At the GGA-PBEsol level, AgCuIn (I4mm) shows a lowest Γ-point phonon frequency excluding acoustic modes (imaginary reported as negative) of 113.2 cm^-1.